Computed values

tetragonal VSb2 (I4/mcm, No. 140), constrained to the FeSb2 lattice by HISS → electronic DOS in a window of about ±0.2 eV centered on the Fermi energy 0.404 states/eV per atom
ZnCdAt4 (P2221), +3.6% shear strain between [010] and [001] by PET-MAD-S 1.6 (machine-learned potential) (remark: doubtful: it relaxed to a cell whose proportions differ from the given one's by over 8%) → E_strain 1.101 meV atom⁻¹, shear stress component 0.253 GPa
Na2HfSeO6 (R-3) by HISS+SOC (remark: without LO-TO splitting) → maximum zone-center phonon frequency (no LO-TO splitting) 939 1/cm
monoclinic MnTi7Ge4 (C2/m, No. 12), (001)-plane biaxial strain: -0.8% by DFT-PBEsol → lowest optical-branch frequency at the BZ center (negative for an imaginary mode) 41.91 1/cm
tetragonal Ga2AlBaSi (I4mm, No. 107) by DFT-PBEsol → formation enthalpy -0.37 eV atom⁻¹
monoclinic AgSeO3 (P21/m, No. 11), (001)-plane biaxial strain: +4.5% by MACE-MPA-0 (machine-learned potential) (remark: without LO-TO splitting) → maximum zone-center phonon frequency (no LO-TO splitting) 818 1/cm
W2PtIr (Amm2) by DFT-PBEsol → Debye temperature from elastic constants 369.6 K
MgScCu4 (F-43m) by DFT-PBEsol → lowest optical-branch frequency at the BZ center (negative for an imaginary mode) 117.1 1/cm
RbKAuAs (Ama2) by PET-MAD-S 1.6 (machine-learned potential) → formation enthalpy -0.61 eV atom⁻¹
monoclinic In3MgBa2 (Cm, No. 8), +1.5% biaxial strain in (001), no Poisson relaxation by mBEEF → electronic DOS in a window of about ±0.2 eV centered on the Fermi energy 0.500 states/eV per atom
rhombohedral B7N6Sb (R3m, No. 160) by mBEEF → electronic DOS in a window of about ±0.4 eV centered on the Fermi energy 0.059 states/eV per atom
rhombohedral Pd2Mo3V3 (R32, No. 155) by DFT-r2SCAN (remark: without LO-TO splitting) → maximum zone-center phonon frequency (no LO-TO splitting) 263 1/cm
monoclinic Pd3Ni2CoFe6 (C2/m, No. 12) by PET-OMat-S (machine-learned potential) → bulk modulus K 160 GPa
cubic Pd2GaMg (Fm-3m, No. 225) by DFT-r2SCAN → ρ 8.554 g/cm^3, mean distance to the closest neighbouring atom 2.684 Å, unit-cell parameter a 6.200 Å, mean Ga-site bond distance (CN = 8) 2.684 Å
CsLuSeTe (R3m) by DFT-PBEsol → hole effective mass mh* harmonically averaged over directions 0.402 mₑ, Hill-averaged shear modulus GH 19.47 GPa, polycrystalline Young's modulus (Hill) 49.08 GPa, elastic constant C11 58.22 GPa, elastic constant C12 20.83 GPa
tetragonal Al3CuBa (I4mm, No. 107) by PBEsol+D3 → calculated band-gap energy 0.00 eV
rhombohedral SnAg2Sb2 (R-3m, No. 166) by DFT-HSE06 → electronic DOS in a window of about ±0.2 eV centered on the Fermi energy 0.425 states/eV per atom
orthorhombic Mo3Nb2Ti (Cmmm, No. 65) by DFT-r2SCAN → electron-phonon coupling constant λ 0.623, 300 K electron mean free path 6.285 nm
In2YSi2 (I4/mmm) by PET-MAD-S 1.6 (machine-learned potential) → formation enthalpy -0.09 eV atom⁻¹
trigonal MoTa3Hf2C6 (P-3m1, No. 164) by DFT-r2SCAN → electronic DOS in a window of about ±0.4 eV centered on the Fermi energy 0.319 states/eV per atom
monoclinic TiHfSi4C6 (Cm, No. 8) by DFT-PBEsol → calculated band-gap energy 0.64 eV
orthorhombic HfSc2N (Immm, No. 71), (001)-plane biaxial strain: +1.2% by DFT (LDA) → electronic DOS in a window of about ±0.2 eV centered on the Fermi energy 0.881 states/eV per atom, mean Fermi velocity ⟨vF⟩ 2.663 10⁵ m/s
CoAlF6 (R-3) by DFT-PBEsol → electronic DOS in a window of about ±0.2 eV centered on the Fermi energy 0.775 states/eV per atom, spin polarisation in the vicinity of the Fermi level -100 %, Hill-averaged shear modulus GH 45.49 GPa, polycrystalline Young's modulus (Hill) 93.56 GPa, elastic constant C11 81.77 GPa, elastic constant C12 -26.79 GPa
LaSnC (P4/nmm) by DFT-PBEsol → average volume per atom 23.0 Å³ per atom
ScAgS2 (P-421m) by DFT-r2SCAN (remark: doubtful) → electron band mass 2.02 mₑ
cubic SnZr3O (Pm-3m, No. 221) by AM05+SOC → calculated band-gap energy 0.00 eV
hexagonal AuKCl2 (P63/mmc, No. 194) by AM05 → electron band mass 0.71 mₑ
MgPd2In3 (P6/mmm) by DFT-HSE06 (remark: without LO-TO splitting) → maximum zone-center phonon frequency (no LO-TO splitting) 242 1/cm
half-Heusler YPdSb (F-43m), -1.2% biaxial strain in the (001) plane by MS1 → E_strain 3.789 meV atom⁻¹, mean biaxial stress (tension positive) -2.167 GPa
tetragonal InBN2 (I-42d, No. 122) by PET-MAD-S 1.6+D3(BJ) (machine-learned potential) → formation enthalpy -0.47 eV atom⁻¹
Sn2Se3 (C2/m) by DFT (LDA) → average volume per atom 24.5 Å³ per atom
tetragonal Sc2Sr3O5Se (P4/mmm, No. 123) by DFT-r2SCAN (remark: doubtful: two programs disagree under PBEsol) → birefringence Δn (ne − no) -0.005